{"compound": "TiO2", "space_group": "P42/mnm", "system": "in the SnO2 lattice", "method": "r²SCAN", "mean distance to the nearest neighbour [Å]": 2.055, "mean distance from the Ti site to its 6 nearest neighbours [Å]": 2.065}
{"compound": "NaAgZnSnS4", "space_group": "I-4", "system": "+3% biaxial (100) strain at constant perpendicular cell length", "method": "HSE06", "mean distance to the nearest neighbour [Å]": 2.492, "shortest distance from Zn to its first shell of neighbours [Å]": 2.413, "longest distance from Zn to its first shell of neighbours [Å]": 2.415}